Calculated properties

orthorhombic Ga$_3$AlBAs$_5$ [Imm2], lead-on-aluminum substitution, 1 out of 5 | PET-OMat-S (machine-learned potential) | substitution energy E$_{sub}$: 1.91 eV
tetragonal Ta$_2$NbSi$_2$ [P4/mbm], scandium-on-niobium substitution, 1 out of 6 | PET-OMat-S (machine-learned potential) | substitution energy E$_{sub}$: -0.16 eV
tetragonal NbRuCu [I4mm], hafnium-on-niobium substitution, 1 out of 9 | r2SCAN+SOC | substitution energy E$_{sub}$: -0.77 eV
orthorhombic ordered Ga$_{0.8}$Al$_{0.2}$Sb [F222], selenium-on-antimony substitution (site 3 of 3), 1 out of 15 | r2SCAN+SOC (remark: doubtful: it includes the strain energy of another functional's geometry) | substitution energy E$_{sub}$: -0.66 eV
rhombohedral Zr$_2$GaC [R3m], germanium-on-gallium substitution, 1 out of 7 | r2SCAN | substitution energy E$_{sub}$: -0.41 eV
rhombohedral Ti$_3$AlC [R-3m], selenium-on-carbon substitution, 1 out of 7 | r2SCAN | substitution energy E$_{sub}$: 3.18 eV
monoclinic Pd$_5$Zn$_6$ [C2/m], silver-on-palladium substitution (site 3 of 3), 1 out of 15 | HSE06 | substitution energy E$_{sub}$: 1.43 eV
chalcopyrite CuAlSe2 [I-42d], S substituting for Se, 1 in 16 | HSE06 (remark: doubtful: it includes the strain energy of another functional's geometry) | substitution energy E$_{sub}$: -0.25 eV